Compound  System  Functional  Remark  Result
α-cristobalite SiO2(101) with 4.9 single silanols per nm²  band of the O-H stretch of hydrogen-bonded OH bonded to Si (one mode per cell) at the reacting site after the step Zn-O-H* + Hf(NMe2)4 → Zn-O-Hf(NMe2)3* + HNMe2 (earlier: ZnMe2 binds at O-H and loses Me as CH4, then H2O replaces the grafted group's Me with OH, releasing CH4), 1.6 nm² cell  rev-vdW-DF2  such values missed their lab check in r2SCAN+rVV10; the product may have lower forms  harm. freq. 2723 cm-1
β-Si$_3$N$_4$(0001) with NH$_2$ and NH coverages of 6.0 and 6.0 nm⁻²  band of the rock of NH2 bonded to Si (6 modes per cell) at the reacting site before the step N-H* + HfBr4 → N-HfBr3* + HBr, cell area 1.5 nm²  rev-vdW-DF2  such values missed their lab check in r2SCAN+rVV10  mean harmonic wavenumber weighted by IR intensity 869 cm-1